r2SCAN+rVV10 run on α-In2Se3-type monolayer In2SeTe2 (Te-In-Se-In-Te, bottom to top), fixed-cell uniform switching, beginning with the fourfold-coordinated metal underneath and the sixfold-coordinated one on top, s the path length in the coordinates of every atom (remark: not checked against measurements) finished: electrostatic potential offset of the upper vacuum from the lower vacuum at path coordinate s = 0.29 Å = -1.13 V, electrostatic potential offset of the upper vacuum from the lower vacuum at path coordinate s = 0.58 Å = -1.08 V, electrostatic potential offset of the upper vacuum from the lower vacuum at path coordinate s = 0.88 Å = -1.02 V, electrostatic potential offset of the upper vacuum from the lower vacuum at path coordinate s = 1.18 Å = -0.91 V, electrostatic potential offset of the upper vacuum from the lower vacuum at path coordinate s = 1.48 Å = -0.77 V, electrostatic potential offset of the upper vacuum from the lower vacuum at path coordinate s = 1.78 Å = -0.54 V